With DFT-r2SCAN, we obtain for phosphorus replacing silicon adjacent to a vacancy on the oxygen sublattice in α-quartz SiO2 (charge -1, C1 symmetry, local vibrational mode: the 2nd highest of 2, mostly of atoms other than the defect's P, in a phonon gap) (remark: may lie within the host's longitudinal optical band) a share of the mode's kinetic energy (on an O 1.67 Å from the defect's P) of 0.37, a share of the mode's kinetic energy (on an O 1.66 Å from the defect's P) of 0.25, a share of the mode's kinetic energy (on a nearby Si, the higher in share of 2 such) of 0.19 and a share of the mode's kinetic energy (on a nearby Si, the lower in share of 2 such) of 0.11.
Calculations on Ir on Cu's site at the intrinsic stacking fault on (111) in Cu in Fm-3m with DFT-r2SCAN (remark: not checked against measurements) yield a segregation energy (on the site nearest the fault plane, negative if bound) of 0.021 eV and a segregation energy (on the lowest site near the fault, negative if bound) of -0.014 eV.
With HSE06 on r²SCAN geometries, we obtain for an O atom (bonded to 1 In and 2 Ga at 1.85 to 2.21 Å) in underdense amorphous InGaZnO4 of density 5.53 g/cm³ (defect-free, quenched sample 3) (remark: such values missed their lab check; a learned potential made the glass) a quadrupole coupling C_Q of ¹⁷O of 4.45 MHz.
Calculations on a ruthenium interstitial defect in rhombohedral AlF3 (in the growth that favours it most, with chemical potentials relative to the elements of 0 eV for Ru) with r²SCAN with HSE06 band edges (remark: a lower state may be missing; the defect may not keep this charge in a larger cell; an unsure finite-size correction; not checked against measurements) yield a formation energy with Fermi level at valence band top (charge +5) of -6.99 eV.
With DFT-HSE06, we obtain for lithium replacing gallium adjacent to nitrogen replacing oxygen in β-Ga2O3 in C2/m (in its lowest form at each charge) (remark: not checked against measurements) a transition level above valence band (+3/+2) of 1.87 eV, a pressure coefficient of the transition level's height above the valence band (+3/+2) of -27 meV/GPa and a pressure coefficient of the transition level's depth below the conduction band (+3/+2) of 73 meV/GPa.
Calculations on Ga/W co-substituted anatase TiO2 with 2 Ga and 1 W on the Ti sublattice per 8 f.u. (lowest arrangement found, stress-free, space group Cm, the ideal anatase cell's axes a ≤ b) with DFT (LDA) (remark: not checked against measurements) yield a lattice constant a of 3.731 Å, a lattice constant b of 3.749 Å, a lattice constant c of 9.609 Å, a volume per formula unit of 33.60 Å³ and a largest deviation of a cell angle from 90° of 0.2 degrees.
Calculations on Al–F bond cleavage (Al(CH3CH(CH2)CH3)2F* → Al(CH3CH(CH2)CH3)2* + F*) on the Al/Rh termination of RhAl(110) with r²SCAN+rVV10//rev-vdW-DF2 (remark: the same calculation in rev-vdW-DF2 missed its lab check) yield an activation barrier from the adsorbed reactant of 0.87 eV and an energy of the transition state relative to the gas-phase reactant of -1.53 eV.
With harmonic transition-state theory on rev-vdW-DF2, we obtain for the reaction MoCp2* → Mo(cyclo[CCHCHCHCH])(Cp)* + H* on Mo(111) (remark: this method missed its lab check on barriers) a log10 of the forward rate constant in s⁻¹ (200 °C) of 7.2, a log10 of the forward rate constant in s⁻¹ (300 °C) of 8.3, a log10 of the forward rate constant in s⁻¹ (400 °C) of 9.1 and a log10 of the backward rate constant in s⁻¹ (300 °C, per site at unit coverages) of 5.8.
With DFT-PBEsol, we obtain for Ca2Pd2Ag in Immm (r2SCAN structure, axes a < b < c) a product ρλ of resistivity and mean free path (constant mean free path, along a) of 15.2 ×10⁻¹⁶ Ω m², a product ρλ of resistivity and mean free path (constant mean free path, along b) of 15.2 ×10⁻¹⁶ Ω m², a product ρλ of resistivity and mean free path (constant mean free path, along c) of 21.8 ×10⁻¹⁶ Ω m² and a product ρλ of resistivity and mean free path (constant mean free path, from the conductivity's mean over directions) of 16.9 ×10⁻¹⁶ Ω m².
Calculations on CHC adsorbed on I-precovered Ru(0001) with 5.9 I atoms per nm² (1.02 nm² cell) with rev-vdW-DF2 (remark: this method missed its lab check on clean surfaces) yield a formation energy (against CH4(g) and H2(g)) of 3.02 eV and a change in adsorption energy from the clean surface (positive if weaker) of 1.18 eV.
Calculations on the band of the rock of SiH3 bonded to Si (2 modes per cell) at the reacting site after the step Si2H6(g) → Si2H5* + H* (at two bonded surface atoms (bare Si and bare Si)) on H-terminated Si(110) (apart from the reaction site) (1.3 nm² cell) with r²SCAN+rVV10 (remark: the product may have lower forms) yield a share of the named motion in the band of 62 %.
With r²SCAN+rVV10, we obtain for a monolayer of GeSe isostructural with SnS (at +4% biaxial strain, in a form with the cell's two metals shifted opposite ways, on the polar form's lattice) (remark: not checked against measurements) an energy relative to the polar form of 207.97 meV per 4-atom cell.
With a collision-limit estimate on ωB97M(2)//PBE0-D3(BJ), we obtain for the gas-phase reaction [Mg(SiMe3)2]2 → 2 Mg(SiMe3)2 (remark: not checked against measurements; at the collision or kT/h limit) a log10 of an upper bound on the high-pressure rate constant in s⁻¹ (300 °C) of 13.1 and a log10 of an upper bound on the high-pressure rate constant in s⁻¹ (400 °C) of 13.1.
Calculations on dissociative electron attachment to gas-phase CoCl2(OH2) yielding Cl⁻ and CoCl(OH2) with CCSD(T)//ωB97X-D3(BJ) (remark: not checked against measurements) yield a thermochemical threshold energy at 0 K of 0.28 eV.
With HISS, we obtain for gallium replacing silicon adjacent to a vacancy on the carbon sublattice in 4H-SiC (on the hexagonal site of Si and the quasi-cubic site of C, net spin 1 μB at charge 0 and 0 μB at charge -1, in a metastable form at charge 0) (remark: a lower electronic state was found; such values missed their lab check) a relaxation energy (charge 0, from the geometry of charge -1) of 0.73 eV, a Huang Rhys factor (charge 0, from the geometry of charge -1) of 22, an effective phonon energy (charge 0, along the 0/-1 configuration coordinate) of 30 meV, a relaxation energy (charge -1, from the geometry of charge 0) of 0.66 eV, a Huang Rhys factor (charge -1, from the geometry of charge 0) of 17 and an effective phonon energy (charge -1, along the 0/-1 configuration coordinate) of 34 meV.
Calculations on the gas-phase reaction SeMe(OMe) → SeMe + OMe with ωB97M(2)//PBE0-D3(BJ) (remark: not checked against measurements) yield a bond dissociation enthalpy at 298 K of 226.5 kJ/mol.